Computed values

CdSn5O6, sheet
functional: GGA-PBE
remark: doubtful
VBM depth below vacuum: 4.80 eV